Calculations on a Zn atom (bonded to 4 O at 1.92 to 2.12 Å) in amorphous form of InGaZnO₄ (non-defective cell, melt-quench realization 4) with r²SCAN with semicore states (remark: such values missed their lab check; a learned potential made the glass) yield a quadrupole coupling C_Q of ⁶⁷Zn of 27.9 MHz.